Simulation summary

trigonal ordered PbGe0.5Sn0.5 (P3m1, No. 156), (0001) biaxial strain, ε = -2.4% / r2SCAN / strain component in the direction normal to (0001) 1.325 %
rhombohedral Ba3Sb2O8 (R-3m, No. 166), (0001) biaxial strain, ε = -1.2% / PET-OMat-S (machine-learned potential) / ΔE vs. the undeformed cell 1.504 meV/atom / direction-averaged in-plane stress σip (positive for tension) -1.130 GPa
Cs2AuAs (Cmcm), +1.5% biaxial strain in the (001) plane / HSE06 / theoretical electronic band gap 1.51 eV
tetragonal Na2CdGeS4 (I-4, No. 82) / PBEsol / V/N 24.5 Å³ per atom